Calculations on the gas-phase dissociative ionization e⁻ + C2H5 → C2H4 + H⁺ + 2 e⁻ (parent molecule: ethyl radical) with ωB97M-V//ωB97X-D3(BJ) (remark: not checked against measurements) yield a thermochemical threshold at 0 K of 14.99 eV.
With PBE0-D3(BJ), we obtain for the gas-phase reaction WCl5(OH) → WCl5 + OH (remark: not checked against measurements; spin-orbit coupling is treated only roughly) a bond strength as the dissociation enthalpy at T = 298 K of 274.0 kJ mol⁻¹ and an entropy change of the reaction at 298 K and 1 bar of 151 J/(mol K).
Calculations on SiMe2Cl2 adsorbed on amorphous SiO2 with 4.1 OH per nm² (coverage 0.69 per nm², intact) with RPBE-D3//r2SCAN+rVV10 (remark: the same calculation in r2SCAN+rVV10 missed its lab check; one small patch, and a learned potential made the glass; the surface is metastable, as it has a lower form) yield an Ead (negative values indicate attraction to the surface) of -0.80 eV.
Calculations on an O atom (bonded to C) of intact adsorbed CO on monoclinic HfO2(-111) hydroxylated to 2.3 bridged and 2.3 terminal OH groups/nm² (coverage 0.76 per nm²) with r2SCAN on r2SCAN+rVV10 geometries yield a ground-state q_Bader(O) of -1.12 e.